Computed values

When trigonal GaTeBr (#156) is calculated with r2SCAN+rVV10, the formation energy per atom is -0.65 eV atom⁻¹. We ran r2SCAN+rVV10 on monoclinic MoO3·H2O (#5) and found that its formation energy per atom is -1.64 eV atom⁻¹. Experiment gives H2MoO4 (P-1) a formation enthalpy of -1046 kJ/mol (white form). When orthorhombic Ba2CoS3 (#62) is calculated with r²SCAN, the formation energy per atom is -1.79 eV atom⁻¹. When LiZrRuSn (F-43m) is calculated with r²SCAN, the formation energy per atom is -0.52 eV atom⁻¹. We ran r2SCAN+rVV10 on TaNb5Te4 (P4/mmm) and found that its formation energy per atom is -0.40 eV atom⁻¹. We ran r²SCAN on orthorhombic Zr2Nb2MoAl (#63) and found that its formation energy per atom is -0.20 eV atom⁻¹. We ran r2SCAN+rVV10 on BeAlF5 (Cc) and found that its formation energy per atom is -3.73 eV atom⁻¹. We ran r2SCAN+rVV10 on trigonal LaMg2P2 (#164) and found that its formation energy per atom is -1.15 eV atom⁻¹.